Calculated properties

(0 0 1)-oriented YAu2 surface [I4/mmm, no. 139], 4.5 Å film / DFT-LDA / vacuum work function 4.86 eV
(1 0 0)-oriented La2AlSi surface [P21/m, no. 11], 5.8 Å film / r2SCAN+D4 / vacuum work function 3.30 eV
(1 0 0)-oriented MoRu2Ni surface [Imm2, no. 44], 4.1 Å film / GGA-PBEsol / vacuum work function 4.43 eV
(10-10)-oriented Ba7Sr4Ca surface [P-3m1, no. 164], 11.7 Å film / r2SCAN meta-GGA / vacuum work function 2.41 eV
(11-20)-oriented Pt2NiAg surface [R-3m, no. 166], 5.5 Å film / GGA-PBEsol / vacuum work function 4.97 eV
(0 0 1)-oriented Ti5O2 surface [C2/c, no. 15], 8.0 Å film / HSE06 hybrid DFT / vacuum work function 2.95 eV
(11-20)-oriented Ti2ZrMoC4 surface [R3m, no. 160], 7.8 Å film / HSE06 hybrid DFT / vacuum work function 3.64 eV
ScFeCo2Sb2 [Pmn21], (010) surface, 8.2 Å film / r2SCAN meta-GGA (remark: doubtful) / vacuum work function 3.82 eV
(11-20)-oriented Ag3Al surface [P-6m2, no. 187], 5.8 Å film / HISS / vacuum work function 3.95 eV
(1 0 1)-oriented Ta5Cu4Ge4 surface [I4/m, no. 87], 6.9 Å film / GGA-PBEsol / vacuum work function 4.37 eV
Co2Al3 [I4/mmm], (101) surface, 8.6 Å film / v2-sregTM / vacuum work function 4.26 eV
(11-20)-oriented IrRh2Pt surface [R-3m, no. 166], 5.4 Å film / HSE12s / vacuum work function 5.13 eV